DFT results

## strontium calcium silver phosphide SrCaAgP (F-43m, No. 216)
DFT (PBEsol) results
bulk modulus: 48 GPa

## SnV2O6 (C2/c)
DFT (PBEsol) results
bulk modulus: 104 GPa

## intermetallic MnFeSn2 (Fm-3m, No. 225)
PET-OMat-S (machine-learned potential) results
bulk modulus: 109 GPa

## ScGa2AlN4 (P2/m)
DFT (PBEsol) results
bulk modulus: 230 GPa